CaBe(CO3)2 (C2221), gap: HSE06, wavelength: 589, thickness: 500 | r2SCAN with independent particles and HSE06's gap, where absorption reaches 1 per μm (remark: by direct transitions alone, 0.61 eV above the indirect gap) | photon energy at which absorption reaches 1 per μm 7.82 eV
Na4CaCd3Zr2O10 (P-1), gap: HSE06, wavelength: 589, thickness: 500 | r2SCAN with independent particles and HSE06's gap, where absorption reaches 1 per μm (remark: by direct transitions alone, 0.50 eV above the indirect gap) | photon energy at which absorption reaches 1 per μm 4.57 eV
Mg2AlNbO6 (R3), gap: HSE06, wavelength: 589, thickness: 500 | r2SCAN with independent particles and HSE06's gap, where absorption reaches 1 per μm | photon energy at which absorption reaches 1 per μm 5.47 eV
LiInSnP$_2$S (#29), gap: HSE06, wavelength: 589, thickness: 500 | r2SCAN with independent particles and HSE06's gap, where absorption reaches 1 per μm | photon energy at which absorption reaches 1 per μm 2.28 eV